Simulation summary

monoclinic zirconia, F_{O} defect, on the O site with 3 Zr neighbours at a mean 2.09 Å, net spin 0 μB at charge +1 and 1 μB at charge 0 by hybrid DFT (HSE06) (remark: such values missed their lab check) => relaxation energy (charge +1, from the geometry of charge 0) 0.84 eV, Huang Rhys factor (charge +1, from the geometry of charge 0) 16, effective phonon energy (charge +1, along the +1/0 configuration coordinate) 43 meV, effective phonon energy (charge 0, along the +1/0 configuration coordinate) 37 meV